Compound, Symmetry, System, Theory, Result
orthorhombic SbAsS3, "Pmn21, No. 31", -, r2SCAN+D3(BJ), lowest optical phonon frequency at Γ (imaginary shown as negative) -61.21 cm^-1
orthorhombic InCu2, "Cmcm, No. 63", -, PET-MAD-S 1.6 (machine-learned potential), lowest optical phonon frequency at Γ (imaginary shown as negative) 84.43 cm^-1
BaYF5, P4/mmm, -0.75% biaxial strain in the (001) plane, DFT-PBEsol, lowest optical phonon frequency at Γ (imaginary shown as negative) 89.73 cm^-1; mean clamped-ion dielectric constant 2.739; n∞ (orientational average) 1.655; Δn (ne − no) -0.024
tetragonal B2PAs, "P-4m2, No. 115", -, MACE-MPA-0 (machine-learned potential), lowest optical phonon frequency at Γ (imaginary shown as negative) 216.0 cm^-1
rhombohedral IrBaF6, "R-3m, No. 166", under biaxial strain of -1.5% in the (11-20) plane, DFT-PBEsol, lowest optical phonon frequency at Γ (imaginary shown as negative) -36.83 cm^-1
rock-salt PbSe, Fm-3m, -2.4% uniaxial strain along [111], DFT (LDA), lowest optical phonon frequency at Γ (imaginary shown as negative) 56.73 cm^-1
tetragonal Ba2GeO4, "I4/mmm, No. 139", -, PBEsol+D3, lowest optical phonon frequency at Γ (imaginary shown as negative) 108.6 cm^-1
rhombohedral ordered Ge0.5Si0.5C, "R3m, No. 160", P = 5 GPa, DFT-PBEsol, "lowest optical phonon frequency at Γ (imaginary shown as negative) 159.9 cm^-1; direction-averaged lattice contribution to the thermal conductivity at 300 K 201.4 W/(m·K); c-axis lattice thermal conductivity at 300 K 141.8 W/(m·K); isotopically pure lattice thermal conductivity κ_pure at 300 K, averaged over x, y and z 263.1 W/(m·K)"